{"formula": "HfNb2CN2", "sg": "P3m1, No. 156", "xc": "optB88-vdW", "density of states within about 0.2 eV of the Fermi energy [states/eV per atom]": 0.416}
{"formula": "ScAl3O6", "sg": "R3, No. 146", "case": "-1.5% biaxial strain in the (0001) plane, other dimensions held", "xc": "rSCAN", "hole effective mass (harmonic mean over directions) [mₑ]": 2.829}